Computed values

* Pd₄MgBa₂Sb₃ (space group P-4m2): HISS density of electronic states g(E) within roughly 0.4 eV on either side of the Fermi level 0.336 states/eV per atom